First-principles data

According to rev-vdW-DF2, an ordered monolayer of the alkyne C20H38 (R-C≡CH → RCC* + ½ H2, R = octadecyl) on bare Co(0001) surface (5.44 molecules per square nanometre, with 2 in the computational cell) (remark: not checked against measurements; uncertain by about 0.2 μB) has a coating-induced spin moment change of the ferromagnetic slab of -1.7 μB per molecule. According to BEEF-vdW on rev-vdW-DF2 geometries, an ordered monolayer of the thiol C6H6S (R-SH → RS* + ½ H2, R = phenyl) on bare Ni(111) surface (3.85 molecules per square nanometre, with 2 in the computational cell) (remark: not checked against measurements; uncertain by about 0.2 μB; a ring has leant over, and binds through its carbons) has a coating-induced spin moment change of the ferromagnetic slab of -0.6 μB per molecule.